Within OFR2, K2PdS2 [Pbam] is found to have an effective mass of electrons of 0.82 m0.
Within GLLB-SC, Al$_{3}$N$_{2}$As [#36] (under biaxial strain of +0.75% in the (001) plane) is found to have an effective mass of electrons of 0.38 m0.
Within rev-vdW-DF2, La$_{2}$GeBr$_{2}$ [#164] is found to have an effective mass of electrons of 0.31 m0.
Within PBEsol, ordered Mg$_{0.2}$Zn$_{0.8}$S$_{0.2}$Te$_{0.8}$ [#119] is found to have an effective mass of electrons of 0.12 m0.
chalcopyrite MgGeAs$_{2}$ (under biaxial strain of +2.4% in the (100) plane) was studied in GLLB-SC, where its effective mass of electrons equals 0.10 m0.
Ti$_{2}$Pd$_{2}$GaSb [#40] (under 5 GPa pressure) was studied in PBEsol (remark: doubtful), where its effective mass of electrons equals 1.01 m0.
ordered CaPb$_{2}$Se$_{1.5}$S$_{1.5}$ [#10] was studied in HISS, where its effective mass of electrons equals 0.24 m0.
ordered Cs$_{2}$PdTe$_{1.5}$Se$_{0.5}$ [#36] (Cm site ordering, fraction of unlike pairs = 50%) was studied in r2SCAN, where its effective mass of electrons equals 0.72 m0.
C$_{4}$H$_{3}$Cl$_{2}$NS [#14] was studied in MS2, where its effective mass of electrons equals 1.98 m0.
Within MGGAC, Sr$_{2}$GeO$_{2}$Te$_{2}$ [#12] (under 3 GPa pressure) is found to have an effective mass of electrons of 1.46 m0.
corundum-type Mg$_{4}$Ta$_{2}$O$_{9}$ (under biaxial strain of +2% in the (11$\bar{2}$0) plane) was studied in r2SCAN, where its effective mass of electrons equals 1.44 m0.
Within r²SCAN+D3(BJ), ScTeCl [#59] is found to have an effective mass of electrons of 1.55 m0.
C6H18AlCl3N2 [Pnma, No. 62] (+2% uniaxial strain along [100]) was studied in optB88-vdW (remark: doubtful: the result may have an error that comes from the set-up or the analysis), where its effective mass of electrons equals 1.36 m0.
BiAs$_{7}$S$_{12}$ [#6] was studied in HSE06+D3(BJ), where its effective mass of electrons equals 0.36 m0.
thiourea (CH4N2S) [Pnma] was studied in HSE06+D3, where its effective mass of electrons equals 1.34 m0.
Within HSE06, MgSnN$_{2}$ [#8] is found to have an effective mass of electrons of 0.17 m0.